Computed values

According to r2SCAN+rVV10, the reaction Ta-O + HF → Ta-F + H-O of one molecule with one Ta-O bond in a-Ta2O5 (at one 2.07 Å bond picked as typical, with the attacked Ta bonded to 6 O, and the leaving O to 3 Ta at angles of 106° and 106° to the bond, before the molecule comes) (remark: a learned potential made the glass) has an atoms-in-molecules (AIM) charge on the Ta undergoing attack of 2.95 e and a partial charge (Bader) on the leaving O of -1.24 e.